DFT results

Pmn21-HfO2 (polar orthorhombic) as a freestanding (110) slab 5 cation layers thick, planes indexed using lattice constants 3.4, 5.1, 3.8 Å, after adsorption of 4 H2O on each face of the 47 Å² cell by r2SCAN on r2SCAN+rVV10 geometries (remark: not checked against measurements) → energy with respect to the bulk monoclinic (P21/c) phase and isolated H2O at 0 K 12.6 meV per cation, parent-crystal ΔE vs. bulk monoclinic (P21/c) 125.0 meV per cation
reaction Ti(CH3NCH2)(N(CH3)2)3* → Ti(N(CH3)2)3* + CH3NCH2* on Al-terminated γ-TiAl(110) by r2SCAN+rVV10//rev-vdW-DF2 (remark: this method puts whole depositions too far uphill; the slab's lower magnetic state isn't used) → reaction energy at infinite separation of the adsorbed species -0.83 eV